Crystal, Symmetry, System, Method, Remark, Result
a shorted capacitor of polar (Pca21) Hf0.5Zr0.5O2 (001) between Ta-ended TaN(111) electrodes, -, "6 cation planes thick, ordered alloy, rock-salt TaN strained to fit the film, abrupt single-domain model, polarization counted from cubic fluorite", r²SCAN+rVV10, not checked against measurements; the film is so thin that its interfaces distort its middle; an electrode reconstructed, "E_⊥ in the film (normal to the film plane, negative if opposing P) 4.7 MV/cm"
amorphous phase of In-Ga-Zn-O with 1:1:2 cation stoichiometry, -, "90 O atoms, non-defective cell, melt-quench realization 2", r²SCAN, not checked against measurements; a learned potential made the glass, mean initial-state O 1s BE shift of the 3 atoms with 4 Zn nearest neighbors (vs. the overall O mean) 0.14 eV
gas-phase dissociation In(iPr)3 → In(iPr)2 + iPr, -, -, r²SCAN-D4//ωB97X-D3(BJ), not checked against measurements, dissociation energy at 0 K 1.85 eV
4H-SiC (P63mc) with P on 0.781% of the C sites (3.8×10²⁰ cm⁻³), -, "periodic array of neutral dopants, site beside 4 Si (quasi-cubic), at the undoped r2SCAN lattice, site symmetry 3m", r²SCAN, "not checked against measurements; another form is close in energy, and other methods may prefer it", relative change in lattice parameter c on relaxing the cell 0.160 %; strain ⊥ c expected on cell optimisation 0.152 %; dopant lattice expansion coefficient β = (Δa/a)/N 4.08 Å^3; computed band gap change due to dopant-induced lattice strain alone 0.000 eV
hafnium zirconate, No. 7, "H_i-F_O pair, polar orthorhombic phase, Hf and Zr in alternate (001) planes, charge -1, spin 1/2, on the O site with 1 Hf and 2 Zr at a mean 2.11 Å, about C1 symmetry, nucleus: O with 2 Hf at 2.11 to 2.22 Å and 2 Zr at 2.15 to 2.27 Å, 2.15 Å from the atom with the most spin", DD-PBE0 on HSE06 geometries, this charge is never the stable one, Fermi contact hyperfine coupling a_iso of ¹⁷O -1.08 MHz; ¹⁷O anisotropic hfi parameter (A∥ − a)/2 -3.24 MHz; nuclear quadrupole coupling constant of ¹⁷O -1.32 MHz; net spin within the atom's Voronoi cell 0.044 electrons
"H-capped, bilayer-stepped (000-1) surface of the 4H polytype of SiC", -, "loss peak (mostly the Si-H stretch of SiH bonded to three C) in the infrared difference spectrum (after less before, reacting groups only, field normal to the surface, 20 cm-1 line width) of the step SiH2(g) + H* → SiH3* (at a surface Si atom at a step's edge; with very narrow terraces), in-plane cell area of 2.6 nm²", r²SCAN+rVV10, not checked against measurements; the product may have lower forms, "equivalent single-line IR intensity of the bleach (peak-height basis, per cell) 6.5 km/mol"
clean CoSi2(111) surface with Si–Co–Si trilayer termination, -, "surface Co atom (bonded to 7 Si, and to Si of the adsorbate; 0.4 Å below the adsorbate-free surface's top heavy atom) beside reacted SiHCl3 (split into Cl2Si (on Co and Si), H (on Si) and Cl (on Co and Si)), areal coverage of 0.91 per square nanometer", r²SCAN+rVV10, other products may be lower, shortest Co–Si bond length 2.22 Å; longest Co–Si bond 2.45 Å; d(Co–Si_ads) 2.17 Å
single Mo adatom on a single pseudomorphic layer of Co on Cu(100), -, -, transition-state theory on PBEsol, "not checked against measurements; the adatom is metastable, as it's lower once it enters or rearranges the surface; the added element's arrangement is assumed", hopping rate per path in the easiest direction at 25 °C 0.0015 s⁻¹; hopping rate per path in the easiest direction at 100 °C 1.7 s⁻¹; hopping rate per path in the easiest direction at 250 °C 4800 s⁻¹; hopping rate per path in the easiest direction at 400 °C 400000 s⁻¹